First-principles data

When SnSi$_{2}$Ge$_{3}$ (space group I-4m2) ((001) plane strained biaxially by +1.5%) is calculated with DFT (r2SCAN), the energy relative to the unstrained cell is 4.126 meV/atom and the mean in-plane stress, positive in tension is 1.941 GPa.
When WO$_{3}$ (space group Pm-3m) (+1.2% uniaxial deformation along [111]) is calculated with DFT (PBE), the energy relative to the unstrained cell is 1.121 meV/atom and the uniaxial stress, positive in tension is 2.288 GPa.
We ran Tersoff (force field) on 39R-SiC ([0001] axis strained by +2.25%, remaining dimensions unchanged) and found that its energy relative to the unstrained cell is 8.621 meV/atom and its uniaxial stress, positive in tension is 11.66 GPa.
When ordered Ta$_{0.6}$Nb$_{0.4}$C (space group Cm) (+0.5% uniaxial deformation along [001]) is calculated with SevenNet-l3i5 (machine-learned potential), the energy relative to the unstrained cell is 0.293 meV/atom and the uniaxial stress, positive in tension is 1.598 GPa.
We ran MACE-MPA-0 (machine-learned potential) on In2PAs (space group P-4m2) (+1% uniaxial strain along [100]) and found that its energy relative to the unstrained cell is 0.600 meV/atom and its uniaxial stress, positive in tension is 0.676 GPa.
When Ba$_{2}$YNbO$_{6}$ (space group Fm-3m) ([111] axis strained by -4.5%, remaining dimensions unchanged) is calculated with MACE-MPA-0 (machine-learned potential), the energy relative to the unstrained cell is 23.38 meV/atom and the uniaxial stress, positive in tension is -11.15 GPa.
We ran DFT (PBEsol) on LuFe$_{6}$Ge$_{3}$Si$_{3}$ (space group P-6m2) (+1.6% uniaxial deformation along [0001]) (remark: doubtful) and found that its energy relative to the unstrained cell is 2.829 meV/atom.
We ran SevenNet-0 (machine-learned potential) on MgBi2TiO6 (space group R-3) (+1.5% biaxial strain in the (0001) plane, other dimensions held) and found that its energy relative to the unstrained cell is 4.395 meV/atom and its mean in-plane stress, positive in tension is 3.503 GPa.
We ran PET-OMAD-S (machine-learned potential) on Ni$_{3}$Zn$_{3}$Ge$_{2}$ (space group Pmm2) (applied [001]–[010] shear of +2.25%) and found that its energy relative to the unstrained cell is 0.941 meV/atom and its shear stress is 1.063 GPa.
We ran PET-MAD-S 1.6 (machine-learned potential) on ordered W$_{0.5}$Mo$_{0.5}$N (space group P3m1) (+2% biaxial strain in (10-10), no Poisson relaxation) and found that its energy relative to the unstrained cell is 19.97 meV/atom and its mean in-plane stress, positive in tension is 12.81 GPa.
When AgCoO2 (space group R-3m) (+1.5% shear strain between [0001] and [11-20]) is calculated with DFT (PBEsol), the energy relative to the unstrained cell is 0.169 meV/atom and the shear stress is 0.346 GPa.
We ran PET-MAD-S 1.6+D3(BJ) (machine-learned potential) on a 2D form of BiCl$_{3}$ (uniaxial ΔL/L$_{0}$ = -0.8% along the in-plane direction orthogonal to a shortest lattice vector) and found that its energy relative to the unstrained cell is 0.107 meV/atom and its uniaxial stress, positive in tension is -0.074 N/m.
We ran DFT (PBEsol) on Cu$_{2}$CdSnO$_{4}$ (space group C2/m) ((100) plane strained biaxially by -3.6%) and found that its energy relative to the unstrained cell is 21.45 meV/atom and its mean in-plane stress, positive in tension is -6.981 GPa.
We ran DFT (PBEsol) on a 2D form of ordered W$_{0.5}$Mo$_{0.5}$Te$_{2}$ (uniaxial ΔL/L$_{0}$ = +0.75% along the in-plane direction orthogonal to a shortest lattice vector) and found that its energy relative to the unstrained cell is 0.557 meV/atom and its uniaxial stress, positive in tension is 0.668 N/m.
We ran DFT (r2SCAN) on WTiO4 (space group Cmmm) (+3% biaxial strain in the (010) plane) (remark: doubtful) and found that its energy relative to the unstrained cell is 35.77 meV/atom.
When Cu$_{2}$ScAlO$_{4}$ (space group C2/m) (-0.5% uniaxial deformation along [010]) is calculated with PET-OMat-S+D3(BJ) (machine-learned potential), the energy relative to the unstrained cell is 0.178 meV/atom and the uniaxial stress, positive in tension is -1.017 GPa.
When Ni3Al4 (space group C2/m) (+2.4% biaxial strain in the (100) plane, other dimensions held) is calculated with EAM (force field), the energy relative to the unstrained cell is 13.55 meV/atom and the mean in-plane stress, positive in tension is 6.032 GPa.
When GaAlO$_{3}$ (space group R-3) (+2.4% biaxial strain in (10-10), no Poisson relaxation) is calculated with MACE-MPA-0 (machine-learned potential), the energy relative to the unstrained cell is 15.89 meV/atom and the mean in-plane stress, positive in tension is 10.72 GPa.
We ran DFT (PBEsol) on ordered Sn$_{0.2}$Si$_{0.8}$ (space group R3m) ((0001) plane strained biaxially by -1.2%) and found that its energy relative to the unstrained cell is 3.364 meV/atom and its mean in-plane stress, positive in tension is -1.984 GPa.
We ran DFT (PBEsol) on La4Ti3O12 (space group R-3) (-0.75% biaxial strain in the (0001) plane) and found that its energy relative to the unstrained cell is 1.601 meV/atom and its mean in-plane stress, positive in tension is -2.608 GPa.
When rock-salt NaCl (space group Fm-3m) (+2% uniaxial strain along [001]) is calculated with PET-MAD-S 1.6 (machine-learned potential), the energy relative to the unstrained cell is 1.405 meV/atom and the uniaxial stress, positive in tension is 0.984 GPa.
We ran MACE-MPA-0 (machine-learned potential) on Ga-I (-2.4% uniaxial deformation along [010]) and found that its energy relative to the unstrained cell is 1.642 meV/atom and its uniaxial stress, positive in tension is -1.058 GPa.
We ran SevenNet-0 (machine-learned potential) on layered LiCoO2 (space group R-3m) (+3% uniaxial strain along [0001]) and found that its energy relative to the unstrained cell is 2.350 meV/atom and its uniaxial stress, positive in tension is 3.102 GPa.
We ran DFT (PBEsol) on Cs2CuNbSe4 (space group Fddd) (+3% uniaxial strain along [001]) and found that its energy relative to the unstrained cell is 1.471 meV/atom and its uniaxial stress, positive in tension is 0.508 GPa.